tetragonal P42/nmc Hf₀.₅Zr₀.₅O₂ with La substituting 6.25% of the cation sites and charge-compensating vacancies on 1.56% of the O sites, film constrained in plane to the (111) net of the polar phase, biaxially strained by -2%, own lowest-energy orientation, alloy modeled by one Hf₁₅Zr₁₅La₂O₆₃ SQS / PBEsol (remark: the same calculation in r2SCAN+rVV10 missed its lab check; the tetragonal cell is distorted, and is tetragonal only on average) / tr(ε^S)/3 (static, relative): 29.3 / strain-clamped static relative permittivity normal to the film, c axis at about 55° to the normal: 27.7 / lowest principal static κ at fixed strain: 20.3 / intermediate principal static dielectric constant at constant strain: 30.8 / highest principal static k value at fixed strain: 36.7
otherwise Cl-saturated Ge(001)(2×1), reaction GeH4(g) → GeH3* + H* (dissociative adsorption) at the two atoms of one dimer (bare Ge and bare Ge), A = 2.56 nm² per surface cell / RPBE//r2SCAN+rVV10 (remark: not checked against measurements; other bonds change too; the product isn't quite the equation's) / reaction energy from separated reactants to product: 0.59 eV
SiCl₂/CoSi₂(110) with mixed Co/Si termination / r2SCAN+rVV10//rev-vdW-DF2 (remark: the same calculation in rev-vdW-DF2 missed its lab check on binding energies) / harmonic Gibbs free energy of adsorption at 10 Pa and 200 °C: -1.31 eV / harmonic Gibbs free energy of adsorption at 10 Pa and 300 °C: -1.06 eV / harmonic Gibbs free energy of adsorption at 10 Pa and 400 °C: -0.81 eV
OH-terminated a-SiO₂, 4.1 OH/nm², etch step (*O)2SiF(OH) + HF(g) → (*O)2SiF2 + H2O(g) (HF replacing OH), initial Si site coordination: 1 F at 1.59 Å + 3 O at 1.59/1.61/1.63 Å, A_cell = 1.45 nm² / HSE06-D3(BJ)//r2SCAN+rVV10 (remark: r2SCAN+rVV10 missed its lab check on barriers; one patch of a glass that a learned potential made; one site of one small amorphous model; the reference surface relaxed to a lower form; the surface is metastable, as it has a lower form) / activation barrier relative to the adsorbed state: 0.96 eV / ΔETS (relative to the separated reactants): 0.52 eV / backward barrier from an intermediate: 1.04 eV
a (001) superlattice of rutile TiO2 and SiO2, 1 and 3 cation planes in turn, stress-free, space group Cmmm, the ideal rutile cell's axes a ≤ b, single domain at 0 K and fixed strain / LDA (remark: the same calculation in r2SCAN+rVV10 missed its lab check; undoped rutile TiO2 comes out much too soft) / Tr(ε_static)/3: 22.4 / ε⊥(ω = 0) normal to the layers: 16.2 / zero-frequency relative permittivity along a: 25.5 / static dielectric constant along b: 25.5 / static dielectric constant along c: 16.2
gas-phase dissociative ionization e⁻ + SbH2(NEtMe) → SbH2⁺ + NEtMe + 2 e⁻ / r2SCAN-D4//ωB97X-D3(BJ) (remark: not checked against measurements) / thermodynamic threshold (T = 0 K): 10.64 eV
In-Ga-O in the amorphous phase (In:Ga at. ratio 3:1), O atom (neighbours In at 2.11 Å (which has 5 O), In at 2.17 Å (5 O), In at 2.28 Å (5 O), In at 2.33 Å (5 O); 2.75 Å from the defect) at an O vacancy (charge +1; the missing O was bonded to 4 In; nearest metals In at 2.0 Å, In at 2.2 Å, In at 2.3 Å, In at 3.0 Å and Ga at 3.2 Å) / LAK on r2SCAN geometries (remark: not checked against measurements; a learned potential made the glass; it may ionize in a larger cell; this form is never the stable one in HSE06) / isotropic ¹⁷O hyperfine constant a_iso: -71.2 MHz / smallest-magnitude principal value of the ¹⁷O hyperfine tensor: -62.0 MHz / intermediate-magnitude ¹⁷O A-tensor principal component: -62.2 MHz / ¹⁷O hyperfine tensor eigenvalue of greatest magnitude: -89.4 MHz
CF₂ adsorbed on single-layer WS₂ without a substrate, molecularly adsorbed at 0.72 per nm² / r2SCAN+rVV10 / closest nonbonded contact between adsorbate C and surface S: 3.04 Å / largest change in carbon-fluorine bond length on adsorption: 0.002 Å
Σ33 (714)[11-2] symmetric tilt grain boundary in rock-salt TiN / PBEsol + Landauer transport (remark: the same calculation in r2SCAN missed its lab check on pure metals' clean boundaries) / Sharvin-corrected specific resistance: 1.12 fΩ m² / mean electron reflectance: 58.3 % / Landauer G/A: 0.5180 ×10¹⁵ S/m²
Ru(0001), with a quarter layer of O in hcp hollows (2×2), C atom (in C2H6N; bonded to 3 H and N; C-N 1.46 Å) of the adsorbed product of the step SiMe3(NMe2) → SiMe3* + NMe2*, coverage 0.99 per nm² / r2SCAN ΔSCF on r2SCAN+rVV10 geometries (remark: not checked against measurements; the product may have lower forms) / shift in carbon 1s binding energy, after adding the work function of the surface without adsorbate, from that of C bonded to 3 H and one N in N,N-dimethyltrimethylsilylamine vapour: -0.63 eV / C 1s BE shift (initial-state only, adsorbate-free surface WF added, vs. C bound to 3 H and N in TMSDMA gas): 2.16 eV / core-hole screening contribution to the C 1s BE shift with respect to C bonded to 3 H and one N in the free Me3SiNMe2 molecule, with the pre-adsorption work function added: -2.79 eV
isolated neutral B–Al atom pair, zero of energy at infinitely separated atoms, lowest electronic state obtained / scalar-relativistic Hartree-Fock (remark: not checked against measurements) / interatomic potential at 1.3 Å: 8.046 eV / interatomic potential at 1.4 Å: 4.561 eV / interatomic potential at 1.5 Å: 2.165 eV / interatomic potential at 1.6 Å: 0.594 eV / interatomic potential at 1.8 Å: -0.920 eV
gaseous Zr(SH)4, name: tetrakis(sulfanyl)zirconium / ωB97M-V without VV10//ωB97X-D3(BJ) / net dipole moment: 0.02 D
amorphous InGaZnO4 of low density (5.53 g/cm³), O atom (neighbours Ga at 1.82 Å (which has 4 O), Zn at 1.94 Å (4 O), In at 2.13 Å (4 O); 2.93 Å from the defect) at an O vacancy holding one H (charge -1; as H on metal; the missing O was bonded to 1 In and 2 Ga; nearest metals Ga at 1.6 Å, In at 2.1 Å, Ga at 2.5 Å, Zn at 3.4 Å and In at 3.5 Å) / r2SCAN ΔSCF (remark: not checked against measurements; a learned potential made the glass; metals trap two of the electrons, and in HSE06 such forms are almost never as stable as charge +1; includes a lasting rearrangement of the glass; without the cell's charged background, about 0.2 eV higher per unit of positive charge) / O 1s core-level shift (CLS) from the mean O binding energy in the pristine film: 0.04 eV
wurtzite ZnO with Ti on 4.17% of the cation sites and compensating vacancies on 4.17% of the cation sites, stress-free, one quasi-random Zn44Ti2O48 cell / r2SCAN (remark: the same calculation in r2SCAN+rVV10 missed its lab check) / basal-plane high-frequency permittivity ε∞,11, 3 ∥ c: 4.18 / high-frequency dielectric constant parallel to the c axis: 4.24
bare RuAl(110), surface Ru atom (bonded to H, 6 Al and 4 Ru, and to 2 B of the adsorbate; 0.2 Å above the adsorbate-free surface's top heavy atom) beside reacted B2H6 (split into B2H4 (on Ru) and 2 × H (on Ru)), coverage 1.00 per nm² / r2SCAN+rVV10 (remark: other products may be lower) / r(Ru-H): 1.76 Å / minimum Ru–Al bond length: 2.60 Å / largest bond length d(Ru–Al): 2.76 Å / lower end of the Ru–Ru bond-length range: 2.93 Å / length of the longest ruthenium–ruthenium bond: 3.11 Å / minimum substrate–adsorbate bond length d(Ru–B): 2.05 Å
titanium trialuminide (Al₃Ti) in I4/mmm, nickel atom occupying an aluminum lattice site, 2b sublattice of Al, Strukturbericht D0_22 / r2SCAN (remark: not checked against measurements; it's magnetic in only some functionals) / formation energy relative to the most stable Ni site in the extreme Al-rich limit, where a native defect has zero formation energy: 2.18 eV / formation energy relative to the most stable Ni site in the extreme Ti-rich limit, where a native defect has zero formation energy: 0.61 eV / formation energy relative to the most stable Ni site, at the midpoint of the chemical potential range: 0.85 eV